DFT results

Within B3LYP-D4/C-PCM with no outer waters, the monoanion [Ag(C2H3O2)2]⁻ in water solution (linear, singlet, ligand bound by 2 carboxyl O; ligand, in any protonation state: acetate) is found to have a ZPE of 260.9 kJ/mol and a co-ordination number of the silver centre of 2.